Computed values

With r²SCAN, we obtain for HfTi2N3 in I4/mmm a basal-plane ρλ of 6.072 10⁻¹⁶ Ω m², a ρ0 × λ (∥ c) of 23.07 10⁻¹⁶ Ω m², an isotropic Poisson ratio (VRH) of 0.233, a polycrystalline longitudinal elastic wave velocity vl of 7.829 km s⁻¹, an isotropic aggregate VS of 4.620 km s⁻¹ and a θD from the mean sound velocity of 699.5 K.
Calculations on 4H-Ag in P63/mmc (-4.5% biaxial strain in the (0001) plane) with GGA-PBEsol yield a basal-plane ρλ of 7.822 10⁻¹⁶ Ω m², a ρ0 × λ (∥ c) of 8.802 10⁻¹⁶ Ω m² and an average in-plane stress (tensile positive) of -15.01 GPa.
Calculations on rock-salt LuS in Fm-3m (+1.5% biaxial strain in the (001) plane) with GGA-PBEsol yield a basal-plane ρλ of 9.563 10⁻¹⁶ Ω m², a ρ0 × λ (∥ c) of 9.026 10⁻¹⁶ Ω m², an energy relative to the unstrained structure of 7.709 meV atom⁻¹ and an average in-plane stress (tensile positive) of 4.120 GPa.
With GGA-PBEsol, we obtain for Pd in Fm-3m, cubic (-2% biaxial strain in the (001) plane) a basal-plane ρλ of 3.866 10⁻¹⁶ Ω m², a ρ0 × λ (∥ c) of 3.984 10⁻¹⁶ Ω m², an energy relative to the unstrained structure of 6.488 meV atom⁻¹ and an average in-plane stress (tensile positive) of -3.661 GPa.
Calculations on gamma-TiAl in P4/mmm (at 10 GPa) with vdW-DF-cx yield a basal-plane ρλ of 7.497 10⁻¹⁶ Ω m² and a ρ0 × λ (∥ c) of 9.880 10⁻¹⁶ Ω m².
With GGA-PBEsol, we obtain for AgAl in P3m1, trigonal a basal-plane ρλ of 10.80 10⁻¹⁶ Ω m² and a ρ0 × λ (∥ c) of 12.71 10⁻¹⁶ Ω m².
With GGA-PBEsol, we obtain for SiRuGe in P4/nmm, tetragonal a basal-plane ρλ of 26.14 10⁻¹⁶ Ω m², a ρ0 × λ (∥ c) of 20.85 10⁻¹⁶ Ω m², an isotropic Poisson ratio (VRH) of 0.283, a polycrystalline longitudinal elastic wave velocity vl of 6.095 km s⁻¹, an isotropic aggregate VS of 3.351 km s⁻¹ and a θD from the mean sound velocity of 451.0 K.
Calculations on AgLi in P-6m2, hexagonal with GGA-PBEsol yield a basal-plane ρλ of 8.539 10⁻¹⁶ Ω m² and a ρ0 × λ (∥ c) of 10.82 10⁻¹⁶ Ω m².
With GGA-PBEsol, we obtain for WTaN2 in P3m1 a basal-plane ρλ of 8.648 10⁻¹⁶ Ω m² and a ρ0 × λ (∥ c) of 10.94 10⁻¹⁶ Ω m².
With r²SCAN, we obtain for MoSi2-type PdTi2 a basal-plane ρλ of 10.25 10⁻¹⁶ Ω m² and a ρ0 × λ (∥ c) of 14.41 10⁻¹⁶ Ω m².
Calculations on SnCuNi in P3m1, trigonal with GGA-PBEsol yield a basal-plane ρλ of 8.006 10⁻¹⁶ Ω m² and a ρ0 × λ (∥ c) of 8.827 10⁻¹⁶ Ω m².
With r²SCAN, we obtain for Cu in Fm-3m, cubic (-2.4% biaxial strain in the (001) plane) a basal-plane ρλ of 6.567 10⁻¹⁶ Ω m², a ρ0 × λ (∥ c) of 6.372 10⁻¹⁶ Ω m², an energy relative to the unstrained structure of 6.773 meV atom⁻¹ and an average in-plane stress (tensile positive) of -4.287 GPa.
With r²SCAN, we obtain for Ni3Mg2B in R-3m, rhombohedral a basal-plane ρλ of 21.43 10⁻¹⁶ Ω m², a ρ0 × λ (∥ c) of 7.664 10⁻¹⁶ Ω m², an isotropic Poisson ratio (VRH) of 0.269, a polycrystalline longitudinal elastic wave velocity vl of 6.805 km s⁻¹, an isotropic aggregate VS of 3.826 km s⁻¹ and a θD from the mean sound velocity of 561.6 K.
Calculations on AgIr in P-6m2, hexagonal with r²SCAN yield a basal-plane ρλ of 6.237 10⁻¹⁶ Ω m² and a ρ0 × λ (∥ c) of 43.59 10⁻¹⁶ Ω m².
Calculations on α-NiS (at 5 GPa) with GGA-PBEsol yield a basal-plane ρλ of 14.32 10⁻¹⁶ Ω m² and a ρ0 × λ (∥ c) of 6.954 10⁻¹⁶ Ω m².
Calculations on fluorite-type CoSi2 (-0.75% uniaxial strain along [001]) with GGA-PBEsol yield a basal-plane ρλ of 9.147 10⁻¹⁶ Ω m², a ρ0 × λ (∥ c) of 9.403 10⁻¹⁶ Ω m², an energy relative to the unstrained structure of 0.323 meV atom⁻¹ and a stress along the uniaxial loading direction (positive for tension) of -1.123 GPa.
With r²SCAN, we obtain for cubic TiH2 (-4.5% biaxial strain in the (001) plane, other dimensions held) a basal-plane ρλ of 12.91 10⁻¹⁶ Ω m², a ρ0 × λ (∥ c) of 12.63 10⁻¹⁶ Ω m², an energy relative to the unstrained structure of 26.80 meV atom⁻¹ and an average in-plane stress (tensile positive) of -15.38 GPa.
With GGA-PBEsol, we obtain for HfF2 in I4/mmm, tetragonal a basal-plane ρλ of 23.12 10⁻¹⁶ Ω m² and a ρ0 × λ (∥ c) of 5.222 10⁻¹⁶ Ω m².
Calculations on InAg in P-6m2, hexagonal with PBE+D3(BJ) yield a basal-plane ρλ of 11.05 10⁻¹⁶ Ω m² and a ρ0 × λ (∥ c) of 11.73 10⁻¹⁶ Ω m².
With GGA-PBEsol, we obtain for Ga2Y in P6/mmm, hexagonal (at 2 GPa) a basal-plane ρλ of 13.01 10⁻¹⁶ Ω m² and a ρ0 × λ (∥ c) of 17.70 10⁻¹⁶ Ω m².
With r²SCAN, we obtain for VWSi4 in P4/mmm a basal-plane ρλ of 16.16 10⁻¹⁶ Ω m², a ρ0 × λ (∥ c) of 30.58 10⁻¹⁶ Ω m², an isotropic Poisson ratio (VRH) of 0.162, a polycrystalline longitudinal elastic wave velocity vl of 7.834 km s⁻¹, an isotropic aggregate VS of 4.977 km s⁻¹ and a θD from the mean sound velocity of 693.2 K.
With r²SCAN, we obtain for rock-salt TaC in Fm-3m, cubic (+1% biaxial strain in the (001) plane, other dimensions held) a basal-plane ρλ of 7.095 10⁻¹⁶ Ω m², a ρ0 × λ (∥ c) of 7.097 10⁻¹⁶ Ω m², an energy relative to the unstrained structure of 6.078 meV atom⁻¹ and an average in-plane stress (tensile positive) of 8.550 GPa.
With GGA-PBE, we obtain for CsCl-type ZnAu (+1% uniaxial strain along [111], other dimensions held) a basal-plane ρλ of 8.516 10⁻¹⁶ Ω m², a ρ0 × λ (∥ c) of 8.215 10⁻¹⁶ Ω m², an energy relative to the unstrained structure of 1.162 meV atom⁻¹ and a stress along the uniaxial loading direction (positive for tension) of 2.236 GPa.
Calculations on beta-Sn in I41/amd, tetragonal with r²SCAN yield a basal-plane ρλ of 8.226 10⁻¹⁶ Ω m² and a ρ0 × λ (∥ c) of 9.587 10⁻¹⁶ Ω m².
Calculations on Ru3TaAl2 in P4/mmm, tetragonal with GGA-PBEsol yield a basal-plane ρλ of 14.17 10⁻¹⁶ Ω m², a ρ0 × λ (∥ c) of 12.66 10⁻¹⁶ Ω m², an isotropic Poisson ratio (VRH) of 0.277, a polycrystalline longitudinal elastic wave velocity vl of 6.152 km s⁻¹, an isotropic aggregate VS of 3.415 km s⁻¹ and a θD from the mean sound velocity of 469.6 K.
Calculations on hcp Tc with GGA-PBEsol yield a basal-plane ρλ of 5.507 10⁻¹⁶ Ω m² and a ρ0 × λ (∥ c) of 3.826 10⁻¹⁶ Ω m².
Calculations on Zr3CN2 in I4/mmm with GGA-PBEsol yield a basal-plane ρλ of 8.858 10⁻¹⁶ Ω m², a ρ0 × λ (∥ c) of 14.57 10⁻¹⁶ Ω m², an isotropic Poisson ratio (VRH) of 0.224, a polycrystalline longitudinal elastic wave velocity vl of 8.276 km s⁻¹, an isotropic aggregate VS of 4.934 km s⁻¹ and a θD from the mean sound velocity of 708.1 K.
Calculations on bcc Li (-3% biaxial strain in the (001) plane) with optB88-vdW yield a basal-plane ρλ of 9.328 10⁻¹⁶ Ω m², a ρ0 × λ (∥ c) of 9.314 10⁻¹⁶ Ω m², an energy relative to the unstrained structure of 0.101 meV atom⁻¹ and an average in-plane stress (tensile positive) of -0.054 GPa.
With GGA-PBEsol, we obtain for RhCu in P3m1 a basal-plane ρλ of 6.623 10⁻¹⁶ Ω m² and a ρ0 × λ (∥ c) of 8.542 10⁻¹⁶ Ω m².
With r²SCAN, we obtain for Cu2TaHf in P-6m2, hexagonal (on the lattice of TiTaCu2) a basal-plane ρλ of 11.89 10⁻¹⁶ Ω m² and a ρ0 × λ (∥ c) of 11.75 10⁻¹⁶ Ω m².
Calculations on NbIr in P4/mmm with vdW-DF-cx yield a basal-plane ρλ of 5.594 10⁻¹⁶ Ω m² and a ρ0 × λ (∥ c) of 6.077 10⁻¹⁶ Ω m².
With GGA-PBEsol, we obtain for epsilon-HfH2 in I4/mmm, tetragonal a basal-plane ρλ of 18.99 10⁻¹⁶ Ω m² and a ρ0 × λ (∥ c) of 18.06 10⁻¹⁶ Ω m².